At the r2SCAN meta-GGA level, Mn3SiO8 in C2/m shows a gain of a spin spiral over the lowest collinear order of 2.6 meV per magnetic atom, a twist of the spin spiral of 344 ° per nm, a period of the spin spiral of 10 Å and an angle from collinear of the spiral's nearest spins that turn of 83 °.
At the r2SCAN+rVV10 level, HgGa2SnAs4 in I-4 shows a bulk modulus of 66 GPa.
According to r2SCAN meta-GGA, BaGe₂As₂ in No. 105 has an energy of formation of -0.62 eV per atom.
At the the learned potential PET-MAD, at its own relaxed structure and not DFT's level, La₂BN₃ in No. 4 shows a volume in a learned potential, at its own relaxed structure of 14.57 Å³ per atom, a formation energy in a learned potential, at its own relaxed structures of -1.508 eV per atom and an energy above rivals in a learned potential, at its own relaxed structures of 78 meV per atom.
According to r2SCAN meta-GGA, calcium ferrite-type SrSc₂O₄ has a bulk modulus of 155 GPa.
According to AFQMC on cohesion (with the RPA's size correction), NaScGaZr₂N₅ in No. 156 has a cohesive energy by AFQMC of 5.91 eV per atom and a share of the cohesive energy that comes from correlation of 41 %.
According to r2SCAN meta-GGA, strontium hafnium tin sulfide (SrHfSnS₅) in No. 12 has a density of 4.31 g/cm³, an energy above competing phases of 121 meV/atom and a cohesive energy of 4.65 eV/atom.
According to PBEsol+DMFT at 600 K with U = 5.8 eV and J = 0.8 eV, paramagnetic, Sr₇Al₂Ti₄V₂As₂O₁₇ in No. 139 (u: 5.8, j: 0.8, double counting: following, bands: pbesol, kelvin: 600) has a paramagnet's gap by DMFT of 0.0 eV, a paramagnet's largest lasting local moment along one axis by DMFT of 1.44 μB and a largest instantaneous local moment along one axis by DMFT of 2.39 μB.
At the r2SCAN meta-GGA level, PmScSiO₅ in No. 15 shows a density of 4.97 g/cm³ and an energy above competing phases of 28 meV/atom.
According to r2SCAN meta-GGA, molybdenum manganese carbide (Mo₃MnC₂) in No. 7 has a volume of 12.1 Å³ per atom.
At the r2SCAN meta-GGA level, W₃SiN₅ in No. 160 shows a density of 11.69 g/cm³, an energy above competing phases of 154 meV/atom, a cohesive energy of 6.43 eV/atom and a states at Fermi level of 0.16 per eV per atom.
At the derived from diffusion Monte Carlo on cohesion (with LDA's fixed nodes) and from the RPA on formation and cohesion (on r2SCAN's orbitals) level, BaSb₂O₆ in No. 162 shows a shortfall of the RPA's cohesive energy of 0.26 eV per atom.
At the r2SCAN+U level, Lu2VO5 in Cmcm shows a largest atomic moment of 0.67 μB, a magnetisation of 0.00 T and a lead of parallel spins over the best other order of -30 meV per magnetic atom.
According to PBEsol+DMFT at 600 K with a fixed double counting, paramagnetic, nickel aluminum silicide (Ni₂Al₂Si) in No. 164 (double counting: fixed, bands: pbesol, kelvin: 600) has a paramagnet's gap by DMFT of 0.0 eV, a mass enhancement by DMFT of 1.10, an electronic heat capacity coefficient γ by DMFT, per formula unit of 3.1 mJ/(mol K²), a paramagnet's largest lasting local moment along one axis by DMFT of 0.00 μB and a largest instantaneous local moment along one axis by DMFT of 0.95 μB.
At the r2SCAN meta-GGA level, Ba₂Al₂O₃(O₂)₂ in No. 5 (NM calculation) shows a volume of 15.8 Å³ per atom.
According to r2SCAN+rVV10, Y₃NTe₃ in No. 44 has a theoretical band gap of 1.34 eV.
According to r2SCAN meta-GGA, CaAl₄As₄S in No. 25 has a density of 3.46 g/cm³, an energy above competing phases of 37 meV/atom, a cohesive energy of 4.04 eV/atom and a states at Fermi level of 0.05 per eV per atom.
At the r2SCAN meta-GGA level, tantalum vanadium germanide (TaVGe₂) in No. 71 shows a largest atomic moment of 0.85 μB, a magnetisation of 0.00 T, a size of the spin polarisation at Fermi level of 0.00 % and a lead of parallel spins over the best other order of -26 meV per magnetic atom.
According to r2SCAN meta-GGA, copper cobalt selenide (CuCoSe₂) in No. 111 has a density of 5.68 g/cm³, an energy above competing phases of 68 meV/atom, a cohesive energy of 3.67 eV/atom and a states at Fermi level of 0.06 per eV per atom.
According to r2SCAN meta-GGA, barium yttrium magnesium carbide (BaY₂Mg₂C₃) in No. 166 (remark: the magnetic order is undecided) has a largest atomic moment of 0.26 μB, a magnetisation of 0.08 T, a size of the spin polarisation at Fermi level of 9 % and a lead of parallel spins over the best other order of -3 meV per magnetic atom.
At the r2SCAN+rVV10 level, Mn2Zn3Sb4 in P-3m1 shows a theoretical band gap of 0.00 eV.
According to r2SCAN+U, CuSO4 in C2/c has an energy of formation of -1.33 eV per atom. As measured, CuSO4 (chalcocyanite, Pnma) has a formation enthalpy of -184.36 kcal/mol.
According to r2SCAN+U, copper osmium niobium oxide (Cu₄OsNb₃O₁₂) in No. 148 has a shear modulus of 76 GPa and a Young's modulus of 206 GPa.
At the r2SCAN meta-GGA level, vanadium carbide (V₂C) in No. 58 shows a net moment of 0.00 μB per atom.
According to r2SCAN+rVV10, ordered Hg₀.₄Zn₀.₆O in No. 5 has a volume of 14.1 Å³ per atom.
At the r2SCAN+rVV10 level, Tl₂HgGeTe₄ in No. 121 shows a net moment of 0.00 μB per atom.
At the HSE06 hybrid DFT level, barium titanium technetium oxide (Ba₅Ti₂Tc₂O₁₃) in No. 63 shows a theoretical band gap of 1.97 eV.
At the r2SCAN+rVV10 level, lanthanum cobalt sulfide (La₂Co₂S₅) in No. 166 shows a largest atomic moment of 2.26 μB, a magnetisation of 0.00 T and a lead of parallel spins over the best other order of -212 meV per magnetic atom.
According to r2SCAN+rVV10, Zr2PON in Pnma has a density of 5.62 g/cm³, an energy above competing phases of 4 meV/atom and a cohesive energy of 6.92 eV/atom.
According to r2SCAN meta-GGA, a (202̄1)-oriented surface of zinc gallium sulfide (ZnGa₂S₄) in No. 164 has a surface energy of 0.11 J/m².
At the r2SCAN meta-GGA level, ordered W₀.₅Mo₀.₅Fe in No. 160 shows a shear modulus of 97 GPa and a Young's modulus of 252 GPa.
According to r2SCAN+U, barium cobalt indium oxide (BaCoInO₄) in No. 4 has a density of 6.71 g/cm³ and an energy above competing phases of 52 meV/atom.